Calculated properties

| compound | space group | system | theory | remark | result |
|---|---|---|---|---|---|
| a-In–Ga–Zn–O with cation ratio In:Ga:Zn = 1:2:1 | - | Ga atom (bonded to 4 O; to 5 O without the defect; 3.40 Å from the defect) at interstitial H (charge -1; as H on metal; nearest metals In at 1.7 Å, Ga at 1.8 Å, Ga at 2.5 Å, Zn at 3.1 Å and Ga at 3.4 Å) | r2SCAN | such values missed their lab check; a learned potential made the glass; usually not the lowest form at this charge; includes a lasting rearrangement of the glass | ⁷¹Ga C_Q 18.3 MHz; quadrupolar asymmetry 0.82 |
| amorphous HfO₂ bearing 6.7 fluorine atoms per square nanometer | - | C atom (bonded to 3 H and O) of intact adsorbed MeOH, adsorbate coverage of 0.84 per nm² | PBEsol ΔSCF on r2SCAN+rVV10 geometries | its lab check passed, but had no case like this; one small patch, and a learned potential made the glass; the surface is metastable, as it has a lower form; a bond of the surface opens | C 1s core-level binding energy (CLBE, from the surface's pre-adsorption vacuum level, aligned to one measured peak) 292.57 eV |
| a-In–Ga–Zn–O with cation ratio In:Ga:Zn = 2:3:1 | - | In atom (bonded to 5 O; to 6 O without the defect; 2.46 Å from the defect) at interstitial H (charge -1; as H on metal; nearest metals In at 1.8 Å, Ga at 1.9 Å, In at 2.5 Å, Zn at 2.6 Å and In at 3.2 Å) | r2SCAN | such values missed their lab check, which had only other elements; a learned potential made the glass; usually not the lowest form at this charge | C_Q (e²qQ/h) of ¹¹⁵In -65 MHz; quadrupolar asymmetry 0.71 |
| α-quartz silica | P3₂21, trigonal | nearest-neighbor S(O)–Sn(Si) pair, μ_tot(q = +3) = 1 μB, μ_tot(q = +2) = 0 μB, q = +3 in a metastable atomic configuration | r2SCAN | it has rearranged away from the named sites; one charge is never the lowest (negative U); an unsure charge correction; one charge would lose its carrier to a band; such energies were too low in their lab check | vertical optical emission energy, conduction band to defect, charge +3 before capture 6.05 eV; vertical photoionisation energy for hole release from charge state +3 0.56 eV |
| In4 cluster on Ir(111) | - | lowest total energy among the structures sampled, no cluster-surface reaction | RPBE | the same calculation in r2SCAN+rVV10 missed its lab check; a larger cell may hold a lower, longer shape | energy gain per atom on clustering of isolated adatoms (positive if clustering is favorable) -0.01 eV; adatom detachment energy (one atom, final state an isolated adatom) -0.03 eV; Eb/n relative to isolated gas-phase atoms (positive = bound) 2.81 eV; energy to split into supported clusters of 2 and 2 atoms -0.01 eV |
| a-InGaZnO₄ (low density, 4.75 g/cc) | - | Ga atom (bonded to 4 O; 3.88 Å from the defect) at an O vacancy with one H 4.1 Å away (charge +1; as H on metal; the missing O was bonded to 2 Ga and 1 Zn; the metals nearest to the vacant site are Zn at 2.0 Å, Ga at 2.5 Å, Ga at 3.3 Å, In at 3.6 Å and In at 3.7 Å) | r2SCAN | such values missed their lab check; a learned potential made the glass; includes a lasting rearrangement of the glass; the sign means little, as η is near 1 | ⁷¹Ga C_Q 21.2 MHz; quadrupolar asymmetry 0.98 |
| Mn in place of one Mo atom 2.5 Å below the Mo(111) surface | - | - | rev-vdW-DF2 | - | z(Mn) − z(top atoms of clean surface) -2.43 Å; Δr(Mn) relative to the lattice site 0.02 Å; shortest d(Mn–Mo) 2.27 Å; Bader charge on Mn -0.04 e; maximum host-atom displacement 0.17 Å |
| magnesium oxide | - | Re(Mg), charge +2, spin 3/2, about Oh symmetry, nucleus: O with 1 Re at 2.04 Å and 5 Mg at 2.15 to 2.22 Å, 2.04 Å from the atom with the most spin, mean of 6 alike | r2SCAN on HSE06 geometries | - | CQ(¹⁷O) -3.10 MHz; Voronoi spin population of the atom 0.123 electrons |
| GaN in the flat-layer P6_3/mmc-type hexagonal structure (planarity imposed), with Mg on 16.7% and Sn on 16.7% of cation sites | - | zero stress, one Ga₃₂Mg₈Sn₈N₄₈ special quasirandom structure (SQS) | r2SCAN+rVV10 | - | effective coordination number of N 3.9; mean bond distance of N to its bonded neighbours 2.006 Å |
| short-circuited Ru(0001)/Pca2_1-Hf₀.₅Zr₀.₅O₂(111)/Ru(0001) heterostructure | - | 6 cation planes thick, ordered alloy, hcp Ru strained to fit the film, abrupt single-domain model, polarization counted from cubic fluorite, with Sn in place of all the outermost cations at its top interface, polarized away from the top interface | r2SCAN+rVV10 | not checked against measurements; the film became distorted at an interface | zero-field out-of-plane polarisation of the structure at the film centre, referenced to the cubic fluorite phase 24.7 μC/cm2; D (mid-film) 23.5 μC/cm2; out-of-plane strain at the film center relative to bulk with the same in-plane lattice parameters 0.1 %; mean bulk cation–anion polar displacement along the out-of-plane direction 0.17 Å |
| initially bare GaAs(110), after adsorbing 13.3 H per nm² | - | 1.35 nm² cell | r2SCAN+rVV10 | a rebuilt layer, which a real surface needn't reach; from a provisional projection | bond-averaged ICOHP before surface treatment for the retained back bonds to arsenic of a raised surface gallium atom binding 2 added H -5.55 eV; ⟨ICOHP⟩ of intact Ga–As back bonds after modification (lifted surface Ga carrying 2 added H) -4.37 eV |
| clean (0001) surface of ruthenium | - | band of the skeletal bend at W bonded to five F and three Ru (mixed with the Ru-F stretch of F bonded to Ru and W; the higher in wavenumber of 2 such; one mode per cell) at the reacting site before the step WF5* → WF4* + F* (earlier: WF6 dissociates at its bond to F), cell area 1.0 nm² | PBEsol | such values missed their lab check in r2SCAN+rVV10 | harmonic frequency ω 347 cm^-1 |